{"compound": "a-InGaZnO4 (cooling rate 3 K/ps)", "system": "O atom (neighbours Ga at 1.97 Å (which has 3 O), In at 2.20 Å (5 O), In at 2.23 Å (4 O), In at 2.37 Å (6 O); 2.64 Å from the defect) at an O vacancy (charge +1; the missing O was bonded to 1 In, 1 Ga and 2 Zn; nearest metals Ga at 1.8 Å, Zn at 1.9 Å, In at 2.5 Å, Zn at 2.8 Å and Ga at 3.6 Å)", "method": "LAK on r²SCAN geometries", "remark": "a learned potential made the glass; it may ionize in a larger cell; this form is never the stable one in HSE06", "net s spin on the atom (in its PAW sphere) [electrons]": 0.010, "net p spin on the atom (in its PAW sphere) [electrons]": 0.046}
{"compound": "p(2×2) asymmetric-dimer structure of clean Si(100)", "system": "reaction GeCl4 → GeCl3* + Cl*, 1.18 nm² surface unit cell, gas-phase pressure of 10 Pa", "method": "transition-state theory on HSE06-D3(BJ)//r²SCAN+rVV10", "remark": "r2SCAN+rVV10 missed its lab check on sticking probabilities; a lower path may exist; a lower, reacted state exists", "log10 of the net rate per site in s⁻¹, ignoring competing reactions (150 °C)": 4.2, "log10 of the net rate per site in s⁻¹, ignoring competing reactions (250 °C)": 4.1, "log10 of the net rate per site in s⁻¹, ignoring competing reactions (350 °C)": 3.8, "log10 of the net rate per site in s⁻¹, ignoring competing reactions (450 °C)": 3.5}
{"compound": "3 O atoms per nm² between two MnP-type PtSi(010) crystals", "system": "written bottom/top, parallel close-packed rows", "method": "DFT-r2SCAN", "remark": "an idealized interface; a lower structure may exist", "mean Bader charge of the interlayer's O atoms [e]": -1.73, "shortest O-Si distance [Å]": 1.63, "shortest O-Pt distance [Å]": 3.06}
{"compound": "gas-phase dissociation AlBr3(NHMe2)⁺ → AlBr2(NHMe2)⁺ + Br", "method": "ωB97M-V//ωB97X-D3(BJ)", "remark": "not checked against measurements", "dissociation energy at 0 K [eV]": 1.03}
{"compound": "OH-terminated amorphous HfO2 (6.7 OH nm⁻²)", "system": "tricarbonyl(trimethylenemethane)ruthenium adsorbed on a full inhibitor layer of 3-hexyne (bound by hexyne + H* → C6H11*; 2.5 per nm²), less one molecule per cell,, 1.19 nm² supercell", "method": "ωB97M-V//r²SCAN+rVV10", "remark": "not checked against measurements; one patch of a glass that a learned potential made", "molecular adsorption energy (negative if bound) [eV]": -0.88}
{"compound": "bare ruthenium(0001) versus amorphous Ta2O5, OH coverage 4.7 nm⁻²", "system": "initial uptake of bis(ethylcyclopentadienyl)ruthenium after the inhibitor aniline (100 Pa; a layer with a one-molecule gap in each cell wherever it stays), 10 Pa precursor partial pressure", "method": "transition-state theory on rev-vdW-DF2//r²SCAN+rVV10 (no better than guessing on published processes)", "remark": "this method missed its lab check on sticking probabilities; first steps on ideal surfaces, not a film's selectivity; one patch of a glass that a learned potential made; the limits are for a further step that takes 1 s or no time; the slab has a lower form; this approach missed its lab check on selectivity; uptake on Ru(0001) may be too high; uptake on Ta2O5 is rough", "lower limit of log10 of the uptake rate on Ru(0001) over that on Ta2O5 (150 °C)": 12.6, "upper limit of log10 of the uptake rate on Ru(0001) over that on Ta2O5 (150 °C)": 24.5}
{"compound": "porous low-k organosilicate glass (SiCOH) with two methyl groups per three Si atoms (simulated as Si27C18O45H54)", "system": "reaction Si-O + NH3 → Si-NH2 + H-O of one molecule with one Si-O bond, in the product state after cleavage of one typical Si–O bond (length 1.63 Å, Si–O–Si angle 137°, Si center bound to 4 O, departing O to 2 Si)", "method": "r²SCAN+rVV10", "remark": "the glass is a bond-switching model", "distance from the attacked Si to the leaving O [Å]": 3.78, "distance from the attacked Si to the molecule's N [Å]": 1.73, "distance from the molecule's N to the transferred H [Å]": 1.56, "distance from the leaving O to the transferred H [Å]": 1.02}
{"compound": "hydroxylated α-Al2O3(0001), with 15.3 bridging OH per nm²", "system": "band of the Si-Cl stretch of Cl bonded to Si (mixed with the motion of the slab's own bonds; one mode per cell) at the reacting site after the step O-H* + SiH2Cl2 → O-SiH2Cl* + HCl, 1.4 nm² cell", "method": "DFT-PBEsol", "remark": "not checked against measurements; the product may have lower forms; less sure, as it couples to atoms that were held", "infrared intensity (per cell, field normal to the surface) [km/mol]": 15}